DFT results

Formula & Functional & Remark & Charge on the iridium centre in the product by Hirshfeld partitioning [e] \\
\hline
oxidative addition reaction IrCl3 + SiH2Cl2 → Ir(SiH2Cl)Cl4 in the gas phase & ωB97X-D3(BJ) & a species has a lower, rearranged form; an atom bridges the metal and another atom in the product & 0.28 \\